Computed values

Compound & Symmetry & System & Method & Remark & Specific surface energy [J m-2] \\
\hline
α-Al$_4$SiC$_4$(0001) slab & - & - & r2SCAN+rVV10 & - & 1.34 \\
YRh2 & Fd-3m & (210) surface & r²SCAN & - & 1.96 \\
hexagonal ZnBe$_2$S$_3$(11$\bar{2}$1) slab & P6$_1$, hexagonal & - & r²SCAN & - & 0.71 \\
orthorhombic PbHgCd$_4$O$_4$(BO$_3$)$_2$(010) slab & Pnma, orthorhombic & - & r²SCAN & - & 0.75 \\
rhombohedral Mg$_6$Zn$_7$InTe$_7$Se$_7$(10$\bar{1}$4) slab & R3, rhombohedral & - & r²SCAN & may be polar & 0.52 \\
monoclinic Ce$_2$ZnZr$_5$N$_{10}$(20$\bar{5}$) slab & Cm, monoclinic & - & r²SCAN & may be polar & 1.63 \\
monoclinic MnFe$_5$Si$_4$(101) slab & C2/m, monoclinic & - & r²SCAN & - & 2.10 \\
monoclinic Cs$_8$HfMo$_6$O$_{24}$(010) slab & C2/m, monoclinic & - & r²SCAN & - & 0.23 \\
orthorhombic TiNb$_3$Re$_2$B$_4$(131) slab & Amm2, orthorhombic & - & LDA & - & 3.69 \\
orthorhombic TaPt(100) slab & Pmma, orthorhombic & - & PBEsol & - & 2.50 \\
Sc4Os3In & Cmmm & (120) surface & r²SCAN & - & 1.92 \\
trigonal La$_4$Ir$_{11}$(10$\bar{1}$0) slab & P$\bar{3}$m1, trigonal & - & r2SCAN+rVV10 & - & 2.19 \\
orthorhombic K$_2$CdH$_4$(102) slab & Pnma, orthorhombic & - & r²SCAN & - & 0.26 \\
MnFeSi & Pnma & (210) surface & r²SCAN & - & 1.89 \\
tetragonal MgBeTe$_2$(103) slab & I$\bar{4}$2d, tetragonal & - & r2SCAN+rVV10 & - & 0.61 \\
Ir2Si2O7 & C2/m & (20-1) surface & r²SCAN & - & 1.28 \\
tetragonal KSc$_2$ThTe$_2$(001) slab & P4/mmm, tetragonal & - & r²SCAN & - & 0.32 \\
monoclinic Ca$_3$Nb$_4$O$_{12}$F$_2$(010) slab & C2/c, monoclinic & - & r²SCAN & - & 0.93 \\
monoclinic PdTi$_7$Si$_{16}$O$_{46}$(O$_2$) & P2, monoclinic & (110) surface plane & r²SCAN & - & 0.76 \\
orthorhombic Ti$_4$Ru$_3$Pt(010) slab & Pmmm, orthorhombic & - & r²SCAN & - & 2.19 \\
rhombohedral TlCuZn$_{12}$S$_{14}$(02$\bar{2}$1) slab & R3, rhombohedral & - & r²SCAN & may be polar & 0.61 \\
orthorhombic InTh$_5$Te$_4$(100) slab & Pmma, orthorhombic & - & r2SCAN+rVV10 & - & 1.07 \\
Hf2N2Po & C2/c & (100) surface & r²SCAN & may be polar & 1.20 \\
monoclinic InSbS$_4$(010) slab & P2/m, monoclinic & - & r2SCAN+rVV10 & - & 0.40 \\
trigonal K$_2$Sc$_6$Te$_9$(0001) slab & P$\bar{3}$m1, trigonal & - & r2SCAN+rVV10 & - & 0.65 \\
Cs2AgYBr4Cl2 & I4/mmm & (101) surface & r2SCAN+rVV10 & - & 0.27 \\
cubic W$_3$NiGa$_2$C(331) slab & Fd$\bar{3}$m, cubic & no spin & r²SCAN & - & 2.38 \\
tetragonal ZrAu(110) slab & P4/nmm, tetragonal & - & LDA & - & 1.70 \\
tetragonal ZrZn$_2$Al(221) slab & P4/mmm, tetragonal & - & PBEsol & - & 1.96 \\
Y2MgNSe2F & P-1 & (101) surface & r²SCAN & - & 0.73 \\
VFeOsAl & F-43m & (111) surface, no spin & r²SCAN & - & 3.53 \\
monoclinic NaAl$_5$ON$_5$H(100) slab & C2/m, monoclinic & - & r²SCAN & - & 0.18 \\